Calculated properties

According to DFT (LDA), Hf12Ti9Mo4Sn15 (space group P-31m) has a formation energy per atom of -0.41 eV per atom.
At the DFT code (PBEsol) level, Ru: the Ru(0001) surface with 1 B and 2 C added, structure 90a29c shows an E − E_start of -0.57 eV.
According to VASP (PBE+U), Mg in Al22Ga14N36 has an E_t − E_v of 0.5210 eV, a hole capture barrier of 0.00237 eV, a log₁₀ of the hole capture constant c_p of -4.32 cm³/s and a radiative electron capture rate constant of 1.00 10⁻¹³ cm³/s.
At the DFT-r2SCAN level, LiUN2 (space group I41/amd) shows a maximum on-site magnetic moment of 0.95 μB, a saturation magnetization of 0.00 T and an energy by which FM order is favored over the best competing order of -34 meV per magnetic atom.
At the DFT-r2SCAN level, Sr3NdNi4 (space group R-3m) shows a formation energy per atom of -0.11 eV per atom.
At the PET-MAD, on a structure that it relaxed and DFT didn't level, the (0001) surface of PtGaSi (space group R-3m) shows an energy of adsorption of COOH from a machine-learning force field (MLFF) at the MLFF-relaxed geometry of -0.49 eV, an energy of adsorption of HCOO from a machine-learning force field (MLFF) at the MLFF-relaxed geometry of -1.44 eV and a ΔE_COOH* − ΔE_HCOO* (ML potential, geometry relaxed with the same potential) of 0.95 eV.
At the PET-MAD, by classical dynamics level, SrHgCdF6 (space group P3m1) (element: F, temperature: 800, vacancies: 0) (remark: the mean slope of a curved Arrhenius plot) shows an activation energy of fluorine self-diffusion in the pristine crystal from universal-potential molecular dynamics of 0.48 eV.
According to our DFT code (r2SCAN), GaSb, doped with 10^19.3 cm⁻³ Zn, grown at 525 °C with anion share 0.5 (remark: in holes, at the solubility limit) has a base-10 logarithm of the doping limit per cm³ of 20.61.
At the DFT code (PBEsol) level, Si: silicon with 1 Al and 1 F added, in charge state +1, structure 43488e shows an E − E_start of -0.18 eV.
At the DFT-r2SCAN level, ordered W0.5Mo0.5B (space group I41md) shows a formation energy per atom of -0.46 eV per atom.
At the r2SCAN+rVV10 level, CsPtGe3 (space group I4mm) shows a magnetization M of 0.00 μB/atom.
At the r2SCAN-D4 level, the compound GaSc[Rh(CN)6]2 shows a ρ_calc of 1.86 g/cm3 and a largest cavity diameter (LCD) of 3.83 Å.